When an O atom (bonded to 3 In and 1 Ga; 3.68 Å from the defect) at interstitial H (charge -1; as a hydroxyl; nearest metals In at 2.5 Å, In at 2.7 Å, In at 2.8 Å, Ga at 2.8 Å and Ga at 2.9 Å) in a-InGaZnO (In:Ga:Zn = 10:1:1) is calculated with DFT-r2SCAN (remark: not checked against measurements; a learned potential made the glass; it may ionize in a larger cell; metals trap two of the electrons, and in HSE06 such forms are almost never as stable as charge +1; without the cell's charged background, about 0.2 eV higher per unit of positive charge; with the core hole its sign may differ), the initial-state O 1s binding-energy shift (relative to its element's mean in the defect-free film) is 0.02 eV and the initial-state O 1s binding-energy shift (relative to the same atom without the defect) is -0.28 eV. We ran DFT-r2SCAN on an O atom (bonded to 2 In and 1 Ga; 1.49 Å from the defect) at interstitial H (charge +1; as a hydroxyl; nearest metals Ga at 2.4 Å, Ga at 2.4 Å, Ga at 2.4 Å, In at 2.8 Å and In at 2.9 Å) in a-In-Ga-O (cation ratio In:Ga = 2:1) (remark: not checked against measurements; a learned potential made the glass; without the cell's charged background, about 0.2 eV higher per unit of positive charge; with the core hole its sign may differ) and found that its initial-state O 1s binding-energy shift (relative to its element's mean in the defect-free film) is 0.16 eV and its initial-state O 1s binding-energy shift (relative to the same atom without the defect) is 0.72 eV. When an O atom (bonded to 4 Zn; 2.47 Å from the defect) at an O vacancy (charge +2; the missing O was bonded to 1 Ga and 2 Zn; nearest metals Zn at 2.0 Å, Ga at 2.0 Å, Zn at 2.2 Å, Ga at 3.2 Å and Zn at 3.2 Å) in a-Ga-Zn-O (cation ratio Ga:Zn = 1:2) is calculated with DFT-r2SCAN (remark: not checked against measurements; a learned potential made the glass; includes a lasting rearrangement of the glass; without the cell's charged background, about 0.2 eV higher per unit of positive charge; with the core hole its sign may differ), the initial-state O 1s binding-energy shift (relative to its element's mean in the defect-free film) is -0.69 eV and the initial-state O 1s binding-energy shift (relative to the same atom without the defect) is 0.11 eV. We ran DFT-r2SCAN on an O atom (bonded to 3 Ga; 2.70 Å from the defect) at an O vacancy (charge +2; the missing O was bonded to 3 Ga; nearest metals Ga at 2.6 Å, Ga at 2.7 Å, Ga at 2.8 Å, Ga at 3.0 Å and Ga at 3.4 Å) in a-Ga-Zn-O (cation ratio Ga:Zn = 5:1) (remark: not checked against measurements; a learned potential made the glass; without the cell's charged background, about 0.2 eV higher per unit of positive charge; with the core hole its sign may differ) and found that its initial-state O 1s binding-energy shift (relative to its element's mean in the defect-free film) is -0.03 eV and its initial-state O 1s binding-energy shift (relative to the same atom without the defect) is 0.14 eV. We ran DFT-r2SCAN on an O atom (bonded to 3 Ga; 3.97 Å from the defect) at an O vacancy (charge +2; the missing O was bonded to 4 Ga; nearest metals Ga at 2.1 Å, Ga at 2.2 Å, Ga at 2.3 Å, Ga at 2.5 Å and Ga at 3.4 Å) in amorphous Ga2O3 (remark: not checked against measurements; a learned potential made the glass; without the cell's charged background, about 0.2 eV higher per unit of positive charge; with the core hole its sign may differ) and found that its initial-state O 1s binding-energy shift (relative to its element's mean in the defect-free film) is 0.38 eV and its initial-state O 1s binding-energy shift (relative to the same atom without the defect) is 0.50 eV. When an O atom (bonded to 1 In and 2 Ga; 3.81 Å from the defect) at interstitial H (charge -1; as H on metal; nearest metals Zn at 1.7 Å, Ga at 1.8 Å, In at 2.6 Å, Ga at 3.0 Å and Zn at 3.0 Å) in a-InGaZnO (In:Ga:Zn = 2:1:3) is calculated with DFT-r2SCAN (remark: not checked against measurements; a learned potential made the glass; usually not the lowest form at this charge; without the cell's charged background, about 0.2 eV higher per unit of positive charge; with the core hole its sign may differ), the initial-state O 1s binding-energy shift (relative to its element's mean in the defect-free film) is 0.17 eV and the initial-state O 1s binding-energy shift (relative to the same atom without the defect) is -0.10 eV. We ran DFT-r2SCAN on an O atom (bonded to 2 Ga; to 1 In and 2 Ga without the defect; 1.42 Å from the defect) at an O vacancy (charge +2; the missing O was bonded to 3 Ga; nearest metals Ga at 1.9 Å, Ga at 2.2 Å, Ga at 2.8 Å, Ga at 3.0 Å and Ga at 3.3 Å) in a-In-Ga-O (cation ratio In:Ga = 1:5) (remark: not checked against measurements; a learned potential made the glass; includes a lasting rearrangement of the glass; without the cell's charged background, about 0.2 eV higher per unit of positive charge; with the core hole its sign may differ) and found that its initial-state O 1s binding-energy shift (relative to its element's mean in the defect-free film) is -0.73 eV and its initial-state O 1s binding-energy shift (relative to the same atom without the defect) is -0.22 eV. When an O atom (bonded to 1 In and 3 Zn; 3.95 Å from the defect) at interstitial H (charge -1; as a hydroxyl; nearest metals Zn at 2.3 Å, Zn at 2.5 Å, Zn at 2.7 Å, In at 2.7 Å and In at 2.7 Å) in a-In-Zn-O (cation ratio In:Zn = 1:3) is calculated with DFT-r2SCAN (remark: not checked against measurements; a learned potential made the glass; it may ionize in a larger cell; metals trap two of the electrons, and in HSE06 such forms are almost never as stable as charge +1; without the cell's charged background, about 0.2 eV higher per unit of positive charge; with the core hole its sign may differ), the initial-state O 1s binding-energy shift (relative to its element's mean in the defect-free film) is 0.18 eV and the initial-state O 1s binding-energy shift (relative to the same atom without the defect) is -0.15 eV.